Q: What does r2SCAN+rVV10 give for La3Sb2Te (Immm)?
A: The width of hyperbolic range is 0.00 eV and the mean interband ε2 from 800 to 2500 nm is 0.44.

Q: What does r2SCAN+rVV10 give for rhombohedral phosphorus?
A: The interband ε2 (0.5 eV) is 19, the interband ε2 (0.75 eV) is 36, the interband ε2 (1 eV) is 49, the interband ε2 (1.25 eV) is 49, the interband ε2 (1.5 eV) is 44 and the interband ε2 (2 eV) is 37.